PET-OMat-S+D3(BJ) (machine-learned potential) gives Ga2Al2BP5 (R3m) (biaxially strained by +1.5% in the (10-10) plane, cell otherwise fixed) an E_strain of 5.944 meV/atom and a mean in-plane stress (negative in compression) of 3.347 GPa.
r²SCAN predicts that 2H-zinc(II) sulfide (biaxially strained by +2% in the (10-10) plane, cell otherwise fixed) has an E_strain of 8.348 meV/atom and a mean in-plane stress (negative in compression) of 3.452 GPa.
r²SCAN+D3(BJ)-ATM gives InGa7Se6S2 (P3m1) (uniaxial strain ε = +2% along [11-20]) an E_strain of 2.677 meV/atom and a σ (uniaxial, tension positive) of 1.712 GPa.
r²SCAN gives chalcopyrite MgSiP2 (I-42d) (+0.75% shear strain between [100] and [001]) an E_strain of 0.207 meV/atom and a τ_shear of 0.424 GPa.
GGA-PBEsol gives InGa3P4 (P3m1) (-3.6% biaxial strain in the (10-10) plane, other dimensions held) an E_strain of 36.65 meV/atom and a mean in-plane stress (negative in compression) of -8.231 GPa.
PET-OMAD-S (machine-learned potential) predicts that Ta8Al (I4/mmm) ((001)-plane biaxial strain: -1%) has an E_strain of 2.017 meV/atom and a mean in-plane stress (negative in compression) of -1.931 GPa.
PET-MAD-S 1.6+D3(BJ) (machine-learned potential) gives monoclinic arsenic(III) telluride ((001)-plane biaxial strain: +1%) an E_strain of 0.751 meV/atom and a mean in-plane stress (negative in compression) of 0.409 GPa.
mBEEF gives B3 zinc(II) oxide (uniaxial strain ε = +2.4% along [001]) an E_strain of -0.333 meV/atom and a σ (uniaxial, tension positive) of 0.346 GPa.
GGA-PBEsol gives CdTe (cadmium telluride) (strained +4.5% in shear between [001] and [110]) an E_strain of 4.280 meV/atom and a τ_shear of 0.892 GPa.
r²SCAN+rVV10 predicts that Ga2Al5P4Sb3 (R3m) (biaxially strained by +4.5% in the (11-20) plane, cell otherwise fixed) has an E_strain of 48.04 meV/atom and a mean in-plane stress (negative in compression) of 6.496 GPa.
r²SCAN predicts that Zn4SeS2Te (Cm) (uniaxial strain ε = +1.2% along [100]) has an E_strain of 0.817 meV/atom and a σ (uniaxial, tension positive) of 0.975 GPa.
MACE-MPA-0 (machine-learned potential) gives L12 TiIr3 ((111)-plane biaxial strain: -1%) an E_strain of 6.256 meV/atom and a mean in-plane stress (negative in compression) of -7.043 GPa.
r²SCAN predicts that HgZn4Se2Te3 (R3m) (+1.2% uniaxial strain along [11-20]) has an E_strain of 0.732 meV/atom and a σ (uniaxial, tension positive) of 0.706 GPa.
SevenNet-l3i5 (machine-learned potential) predicts that LaHg3Al (I4mm) ((001)-plane biaxial strain: -0.5%) has an E_strain of 0.186 meV/atom and a mean in-plane stress (negative in compression) of -0.246 GPa.
PET-OMat-S (machine-learned potential) predicts that YFe2Ga2C (P4/mmm) ((001)-plane biaxial strain: +1.5%) has an E_strain of 5.875 meV/atom and a mean in-plane stress (negative in compression) of 4.322 GPa.
PET-OMat-S (machine-learned potential) predicts that GaBNP (P3m1) (-1.5% biaxial strain in the (10-10) plane) has an E_strain of 6.965 meV/atom and a mean in-plane stress (negative in compression) of -6.224 GPa.
r²SCAN+rVV10 predicts that Te2Se (R3m) ((0001)-plane biaxial strain: +2.4%) has an E_strain of 8.018 meV/atom and a mean in-plane stress (negative in compression) of 1.690 GPa.
LDA predicts that orthorhombic-II hafnium dioxide ((001)-plane biaxial strain: +1.2%) has an E_strain of 3.975 meV/atom and a mean in-plane stress (negative in compression) of 5.452 GPa.
optB86b-vdW predicts that SbS2 (C2/m) (biaxially strained by +1% in the (001) plane, cell otherwise fixed) has an E_strain of 1.278 meV/atom and a mean in-plane stress (negative in compression) of 0.924 GPa.
r²SCAN gives geikielite (magnesium metatitanate) (R-3) ((11-20)-plane biaxial strain: +2%) an E_strain of 7.907 meV/atom and a mean in-plane stress (negative in compression) of 6.012 GPa.
BEEF-vdW predicts that InAlCl6 (C2) ((001)-plane biaxial strain: +0.5%) has an E_strain of 0.141 meV/atom and a mean in-plane stress (negative in compression) of 0.351 GPa.
MS-PBEl predicts that Ga2BAs3 (I-4m2) ((001)-plane biaxial strain: +1.5%) has an E_strain of 4.540 meV/atom and a mean in-plane stress (negative in compression) of 2.041 GPa.
r²SCAN predicts that CsK4H5 (C2/m) (biaxially strained by -1.5% in the (001) plane, cell otherwise fixed) has an E_strain of 1.167 meV/atom and a mean in-plane stress (negative in compression) of -0.527 GPa.
r²SCAN predicts that MgCdHg2Se4 (I-42m) (uniaxial strain ε = -1.6% along [100]) has an E_strain of 0.521 meV/atom and a σ (uniaxial, tension positive) of -0.357 GPa.